Simulation summary

compound & case & functional & remark & result \\
\hline
Ge(111), with one H on each top Ge atom & etch step (*Ge)SiH2(OH) + HF(g) → *GeH + SiH2F(OH)(g) (HF breaking the last Si-Ge back bond), 1.25 nm² cell & transition-state theory on RPBE//r2SCAN+rVV10 & r2SCAN+rVV10 missed its lab check on barriers & log10(r/s⁻¹) for barrier crossing per vacant site from the gas at 1 Torr and 25 °C -19.9; log10(r/s⁻¹) for barrier crossing per vacant site from the gas at 1 Torr and 250 °C -10.3; log10(r/s⁻¹) for barrier crossing per vacant site from the gas at 1 Torr and 600 °C -5.1; log10 of the elementary-step rate constant in s⁻¹ from the adsorbed state at T = 25 °C -12.7 \\
fluorine-terminated diamond(100) (2×1), a single F on every dimer atom & etch step (*C)2CF2 + H(g) → (*C)CHF2 + *C• (H• breaking the C-C back bond; once the site has reacted with 1 F2), surface area of 1.01 nm² per cell & transition-state theory on RPBE//r2SCAN+rVV10 & r2SCAN+rVV10 missed its lab check on barriers; semilocal DFT tends to lower or remove radicals' barriers & log10(rate/s⁻¹) per free site, from the gas at 1 Torr and 25 °C -24.3; log10(rate/s⁻¹) per free site, from the gas at 1 Torr and 250 °C -11.8; log10(rate/s⁻¹) per free site, from the gas at 1 Torr and 600 °C -5.2 \\
otherwise H-covered Si(001)-2×1 & reaction Sb(CH3)3(g) → Sb(CH3)2* + CH3* (dissociative adsorption) at the two atoms of one dimer (bare Si and bare Si), 2.36 nm² cell & transition-state theory on rev-vdW-DF2//r2SCAN+rVV10 & r2SCAN+rVV10 missed its lab check on barriers & log10(r/s⁻¹) per free site from the gas at 1 Torr and 400 °C 1.3; log10(r/s⁻¹) per free site from the gas at 1 Torr and 600 °C 1.3; log10(r/s⁻¹) per free site from the gas at 1 Torr and 800 °C 1.4; log10(r/s⁻¹) per free site from the gas at 1 Torr and 1000 °C 1.5; log10 surface reaction rate constant (s⁻¹, from the adsorbed state, 400 °C) 3.0; log10 surface reaction rate constant (s⁻¹, from the adsorbed state, 600 °C) 5.2 \\
(101)-oriented α-cristobalite SiO$_2$ with 4.9 single surface silanol groups per square nanometer & etch step (*O)2SiCl2 + Cl2(g) → (*O)SiCl3 + *OCl (Cl2 breaking the Si-O back bond; once the site has reacted with 1 HCl), simulation cell of 1.63 nm² & transition-state theory on HSE06-D3(BJ)//r2SCAN+rVV10 & r2SCAN+rVV10 missed its lab check on barriers; a lower path may exist & log10(r/s⁻¹) for barrier crossing per vacant site from the gas at 1 Torr and 25 °C -44.7; log10(r/s⁻¹) for barrier crossing per vacant site from the gas at 1 Torr and 250 °C -24.8; log10(r/s⁻¹) for barrier crossing per vacant site from the gas at 1 Torr and 600 °C -14.0; log10 of the elementary-step rate constant in s⁻¹ from the adsorbed state at T = 25 °C -40.0; log10 of the elementary-step rate constant in s⁻¹ from the adsorbed state at T = 250 °C -17.9; log10 of the elementary-step rate constant in s⁻¹ from the adsorbed state at T = 600 °C -6.2 \\
β-Si3N4(0001) with 6.0 NH2 and 6.0 NH per nm² & reaction Ni(CO)4 → Ni(CO)3* + CO (neutral ligand's displacement), 1.50 nm² cell & transition-state theory on r2SCAN+rVV10 & not checked against measurements & log10(rate/s⁻¹) per free site from the gas at 1 Torr, 100 °C -7.8; log10(rate/s⁻¹) per free site from the gas at 1 Torr, 200 °C -5.5; log10(rate/s⁻¹) per free site from the gas at 1 Torr, 300 °C -4.0; log10(rate/s⁻¹) per free site from the gas at 1 Torr, 400 °C -2.9; log10 k$_{ads}$→TS (k in s⁻¹) at 100 °C -1.4; log10 k$_{ads}$→TS (k in s⁻¹) at 200 °C 1.9 \\
surface-fluorinated α-Al$_2$O$_3$(0001), 15.3 F nm⁻² & ligand transfer F* + SnCl4 → Cl* + SnFCl3, which hands Cl to a top Al atom (originally bonded to 3 O and 3 F), surface area of 1.37 nm² per cell & transition-state theory on rev-vdW-DF2//r2SCAN+rVV10 & r2SCAN+rVV10 missed its lab check on barriers; a lower path may exist; a surface atom is also pulled from its site; the products lie above the transition state & log10(rate/s⁻¹) per free site, from the gas at 1 Torr and 150 °C -24.8; log10(rate/s⁻¹) per free site, from the gas at 1 Torr and 250 °C -19.7; log10(rate/s⁻¹) per free site, from the gas at 1 Torr and 350 °C -16.2; log10 k$_{ads}$→TS (s⁻¹) at 150 °C, adsorbed state as reactant -16.4; log10 k$_{ads}$→TS (s⁻¹) at 250 °C, adsorbed state as reactant -10.8; log10 k$_{ads}$→TS (s⁻¹) at 350 °C, adsorbed state as reactant -7.0 \\